Simulation summary

hydroxyl-terminated α-Al2O3(0001) at a bridging OH coverage of 15.3 nm⁻², surface Al atom (bonded to 5 O; 1.4 Å below the adsorbate-free surface's top heavy atom) beside intact adsorbed MoOCl4, θ = 0.73 nm⁻²
functional: PBEsol ΔSCF on r²SCAN+rVV10 geometries
remark: its lab check passed, but had no case like this; a bond of the surface opens
E_B(Al 2p3/2) − E_B(substrate Al 2p3/2): 0.43 eV